Relaxed structures from a DFT study of Sr on Hf's site next to Y on Hf's site in HfO2 (Pca21)

They can include metastable forms and reference structures, such as a clean host or a free molecule. Learned potentials proposed many of the starting structures, and made any amorphous part.

A periodic cell (Hf46O96SrY, charge -3), relaxed in r2SCAN:
144
Lattice="-5.2462 -10.0603 5.0588 -5.2462 5.0301 -10.1176 5.2462 -5.0301 -10.1176" pbc="T T T"
Hf -0.177 -1.182 -17.696
O -1.4 -4.835 -16.45
O -1.401 0.224 -16.388
O -0.72 -2.164 -15.877
Hf -2.445 -6.193 -15.181
Hf 0.178 -3.863 -15.178
Hf -2.454 -1.165 -15.167
O -3.87 -5.245 -13.912
O -1.247 -4.795 -13.903
O -3.848 -0.198 -13.906
O -1.229 0.209 -13.894
O -1.917 -7.198 -13.368
O 0.62 -2.818 -13.422
O -4.567 -2.888 -13.338
O -1.976 -2.135 -13.325
O -4.498 -7.864 -13.013
Hf -0.17 -6.185 -12.656
Hf -2.804 -3.864 -12.65
Hf -0.179 -1.165 -12.66
Hf -2.801 -8.895 -12.622
Hf -5.436 -6.188 -12.604
Y 2.49 -3.813 -12.613
Hf -2.799 1.179 -12.63
O -4.049 -10.252 -11.351
O -1.38 -9.864 -11.407
O -4.028 -5.225 -11.363
O 3.776 -5.07 -11.406
O -1.433 -4.839 -11.382
O -4.024 -0.222 -11.388
O -1.399 0.205 -11.377
O 1.135 -5.256 -11.324
O -0.709 -7.194 -10.81
O -3.324 -2.877 -10.808
O -5.932 -2.173 -10.839
O -0.716 -2.164 -10.837
O -3.288 2.1 -10.768
O -3.26 -7.95 -10.675
O -5.938 -7.143 -10.748
O 1.86 -2.842 -10.647
Hf -2.458 -11.212 -10.158
Hf -5.08 -8.876 -10.116
Hf 0.178 -8.883 -10.149
Hf -2.452 -6.201 -10.1
Hf 2.768 -6.23 -10.09
Hf -5.08 -3.857 -10.107
Hf 0.157 -3.861 -10.1
Hf -2.448 -1.174 -10.13
Hf -5.071 1.145 -10.104
O -3.861 -10.242 -8.854
O -1.244 -9.763 -8.894
O -6.461 -4.84 -8.852
O -3.837 -0.231 -8.852
O -6.459 0.162 -8.857
O -1.225 0.188 -8.866
O -3.851 -5.226 -8.844
O 1.345 -5.249 -8.829
O -1.245 -4.826 -8.842
O 3.872 -4.966 -8.726
O -1.886 -12.114 -8.454
O -4.581 -7.892 -8.257
O 0.687 -7.893 -8.295
O 3.334 -7.289 -8.293
O -7.192 -7.178 -8.26
O -4.543 -2.879 -8.284
O -7.131 -2.187 -8.342
O -1.928 -2.167 -8.304
O -4.561 2.127 -8.278
O -1.943 -7.136 -8.231
O 0.671 -2.894 -8.219
Hf -0.217 -11.183 -7.653
Hf -2.809 -8.863 -7.62
Hf 2.44 -8.913 -7.584
Hf -5.422 -6.184 -7.577
Hf -0.168 -6.194 -7.579
Hf -8.046 -3.859 -7.582
Hf -2.788 -3.86 -7.584
Hf 2.45 -3.878 -7.596
Hf -5.405 -1.178 -7.584
Hf -0.177 -1.172 -7.588
Hf -2.795 1.169 -7.604
O -9.122 -5.376 -6.408
O -4.022 -10.249 -6.331
O 1.199 -10.236 -6.329
O -1.402 -9.702 -6.35
O -4.006 -5.226 -6.323
O 1.233 -5.223 -6.309
O -6.592 -4.79 -6.323
O -1.391 -4.816 -6.319
O -4.01 -0.188 -6.345
O -1.407 0.197 -6.34
O -0.901 -12.065 -6
O -8.431 -2.772 -5.889
O -3.33 -7.886 -5.753
O 1.921 -7.894 -5.754
O -5.942 -7.177 -5.76
O -3.302 -2.872 -5.764
O -0.692 -2.163 -5.774
O -3.329 2.168 -5.789
O -0.667 -7.142 -5.718
O 1.94 -2.865 -5.737
O -5.872 -2.116 -5.736
Hf -2.458 -11.185 -5.081
Hf -5.084 -8.879 -5.066
Hf 0.157 -8.888 -5.073
Hf -7.715 -6.18 -5.068
Hf -2.445 -6.199 -5.067
Hf -5.07 -3.846 -5.056
Hf 0.176 -3.844 -5.054
Sr 0.091 -13.848 -5.025
Hf -2.45 -1.163 -5.043
O -3.876 -10.252 -3.784
O -1.248 -9.853 -3.805
O -3.83 -5.225 -3.807
O -6.456 -4.841 -3.813
O -1.212 -4.843 -3.798
O -3.917 -0.271 -3.833
O -1.156 0.127 -3.843
O -9.025 -5.315 -3.692
O -1.886 -12.246 -3.264
O -4.541 -7.895 -3.254
O -1.922 -2.209 -3.272
O -7.146 -7.222 -3.238
O -1.934 -7.191 -3.233
O -4.564 -2.897 -3.196
O 0.697 -2.885 -3.223
Hf -5.42 -6.203 -2.554
Hf -2.807 -8.89 -2.539
Hf -0.17 -6.207 -2.542
Hf -2.788 -3.867 -2.534
Hf -0.166 -1.173 -2.49
O -4.032 -10.256 -1.276
O -1.419 -9.85 -1.259
O -4.024 -5.249 -1.28
O -1.405 -4.865 -1.273
O -5.937 -7.193 -0.756
O -3.314 -7.902 -0.726
O -3.317 -2.898 -0.718
O -0.69 -2.246 -0.693
Hf -2.467 -11.222 0.021
Hf -5.083 -8.885 -0.005
Hf -2.446 -6.217 -0.006
O -3.838 -10.228 1.231
O -3.833 -5.21 1.235
O -4.548 -7.874 1.796
